- Rb<sub>5</sub>AgO<sub>2</sub>Se (space group P4/mmm), on the lattice of Rb5AgO2Te: GW (G₀W₀@PBE) computed E<sub>gap</sub> 2.4 eV